DFT results

CaF2-type cobalt disilicide, uniaxial strain ∥ [111]: +3%, transverse dimensions constant by GFN1-xTB (tight binding) → energy relative to the unstrained cell 8.618 meV/atom, uniaxial stress, positive in tension 6.299 GPa
monoclinic IrPtSi2 (P21/m), (001)-plane biaxial strain: -1.2% by PET-OMat-S (machine-learned potential) → energy relative to the unstrained cell 4.730 meV/atom, mean in-plane stress, positive in tension -4.408 GPa
tetragonal HfZrN2 (P4/mmm), (001)-plane biaxial strain: +2% by SevenNet-l3i5 (machine-learned potential) → energy relative to the unstrained cell 15.30 meV/atom, mean in-plane stress, positive in tension 9.788 GPa
orthorhombic SiO2 (silicon(IV) oxide) (Ima2), +0.75% [100] uniaxial strain by Tersoff (force field) → energy relative to the unstrained cell 0.131 meV/atom, uniaxial stress, positive in tension 0.317 GPa
CoAs2 (P21/c), +4.5% shear strain between [010] and [001] by MACE-MPA-0 (machine-learned potential) → energy relative to the unstrained cell 11.20 meV/atom, shear stress 5.028 GPa
Li2MgMn3O8 (R-3m), -2.4% biaxial strain in the (0001) plane, other dimensions held by CHGNet 0.3.0 (machine-learned potential) → energy relative to the unstrained cell 9.516 meV/atom, mean in-plane stress, positive in tension -6.597 GPa
monoclinic Pd2Ni2SiGe3 (Pm), (001)-plane biaxial strain: +1.2% by MACE-MPA-0 (machine-learned potential) → energy relative to the unstrained cell 2.096 meV/atom, mean in-plane stress, positive in tension 1.881 GPa
MoS2 (moly disulfide), atomically thin sheet, uniaxial strain of +1% parallel to the shortest primitive vector by MACE-MPA-0 (machine-learned potential) → energy relative to the unstrained cell 1.324 meV/atom, uniaxial stress, positive in tension 1.410 N/m
wurtzite aluminium nitride, (10-10)-plane biaxial strain: -0.5% by MACE-MPA-0 (machine-learned potential) → energy relative to the unstrained cell 0.559 meV/atom, mean in-plane stress, positive in tension -1.663 GPa
10H-carborundum (P3m1), +3.6% [1-100] uniaxial strain by r2SCAN (remark: doubtful) → energy relative to the unstrained cell 19.98 meV/atom
orthorhombic MnFeCo2Ni4 (Pmm2), +0.5% [001] uniaxial strain by MEAM (force field) → energy relative to the unstrained cell 0.145 meV/atom, uniaxial stress, positive in tension 0.834 GPa
rhombohedral Mg6ZnS7 (R-3m), (0001)-plane biaxial strain: -1.5% by PBE → energy relative to the unstrained cell 4.261 meV/atom, mean in-plane stress, positive in tension -2.630 GPa
YAgGe (P-62m), -2% uniaxial strain along [11-20] by r2SCAN → energy relative to the unstrained cell 3.566 meV/atom, uniaxial stress, positive in tension -2.705 GPa
trigonal Mg2ZnO3 (P-3m1), (11-20)-plane biaxial strain: -0.5% by PET-MAD-S 1.6 (machine-learned potential) → energy relative to the unstrained cell 0.498 meV/atom, mean in-plane stress, positive in tension -1.761 GPa
MnFe3Ni12 (P4/mmm), -1.6% biaxial strain in the (001) plane by MEAM (force field) → energy relative to the unstrained cell 5.094 meV/atom, mean in-plane stress, positive in tension -4.646 GPa
tetragonal Pb2ZrSnO6 (P4mm), (110)-plane biaxial strain: -0.5% by PET-MAD-S 1.6 (machine-learned potential) → energy relative to the unstrained cell 0.591 meV/atom, mean in-plane stress, positive in tension -1.353 GPa
Re3Te2Se2Br, atomically thin sheet, biaxially strained in plane by +1.5% by PBEsol → energy relative to the unstrained cell 3.614 meV/atom, mean in-plane stress, positive in tension 1.260 N/m
rhombohedral SnGeSe2 (R-3m), under biaxial strain of +1% in the (0001) plane, other dimensions fixed by r2SCAN → energy relative to the unstrained cell 1.969 meV/atom, mean in-plane stress, positive in tension 1.254 GPa
orthorhombic CaCo2O4 (Pnma), -0.5% [100] uniaxial strain by PBEsol → energy relative to the unstrained cell 0.245 meV/atom, uniaxial stress, positive in tension -1.411 GPa
CdZn5S6 (R3m), -1% uniaxial strain along [0001] by MACE-MPA-0 (machine-learned potential) → energy relative to the unstrained cell 0.716 meV/atom, uniaxial stress, positive in tension -1.083 GPa
tetragonal MnFe2Ni (P4/mmm), +2% [001] uniaxial strain by CHGNet 0.3.0 (machine-learned potential) → energy relative to the unstrained cell 0.995 meV/atom, uniaxial stress, positive in tension 1.342 GPa
trigonal Se (elemental selenium) (P3121), under biaxial strain of -2.4% in the (0001) plane, other dimensions fixed by PBE+D3(BJ) → energy relative to the unstrained cell 4.881 meV/atom, mean in-plane stress, positive in tension -1.364 GPa
antifluorite dipotassium hexabromorhenate (Fm-3m), (001)-plane biaxial strain: +1.2% by CHGNet 0.3.0 (machine-learned potential) (remark: not the ground state) → energy relative to the unstrained cell 0.190 meV/atom, mean in-plane stress, positive in tension 0.062 GPa
InAlSb2 (R3m), +4.5% shear strain between [1-100] and [0001] by PBEsol+D3 → energy relative to the unstrained cell 4.282 meV/atom, shear stress 0.949 GPa